Simulation summary

formula & space group & case & method & calculated bandgap [eV] & experiment \\
\hline
CoGeMn$_{2}$ & F$\bar{4}$3m & [110]–[001] shear strain: +4.5% & HSE06 & 0.0 & - \\
CaLa$_{3}$Mg$_{2}$ & P4/mmm & - & HSE06 & 0.0 & - \\
NbPdWZr & Immm & uniaxially strained by -1% along [010] & OFR2 & 0.0 & - \\
Hf2SnGeO8 & Cmm2 & - & r2SCAN & 3.2 & - \\
Al$_{2}$Ga$_{2}$In$_{3}$Sb$_{7}$ & R3m & - & M05 & 1.2 & - \\
Br$_{2}$Cl$_{4}$InLiNa$_{2}$ & P1 & +1.6% axial strain along [100] at fixed cross-section & HSE06 & 4.6 & - \\
MoRh & P4/mmm & - & SCAN & 0.0 & MoRh (phase not stated): band gap 0 eV (a metal, no gap) \\
Ca$_{2}$O$_{4}$Sn & I4/mmm & - & r2SCAN & 3.7 & Ca2O4Sn (Pbam): band gap 5.05 eV \\
KRbZrClI3Br2 & P1 & - & HSE06 & 3.1 & - \\
Cs$_{2}$HgI$_{6}$Sn & R$\bar{3}$ & - & HSE06 & 0.0 & - \\
Sc2ZnGeO6 & R3 & +1.8% shear strain between [11-20] and [1-100] & PBEsol & 3.4 & - \\
C$_{4}$Hf$_{2}$TaV & I4/mmm & in the Hf$_{2}$TaNbC$_{4}$ lattice & HSE06 & 0.0 & - \\
As$_{3}$Mg$_{2}$SbSr$_{4}$ & Cm & - & r2SCAN & 1.3 & - \\
In2AlNSb2 & P3m1 & at 4 GPa & HSE12s & 0.0 & - \\
Pb$_{5}$Se$_{4}$Te & R$\bar{3}$m & 6 GPa & HISS & 0.6 & - \\
Xe & P63/mmc & - & HSE06+D3 & 7.4 & Xe (solid): band gap 9.28 eV (ionization to conduction band bottom) \\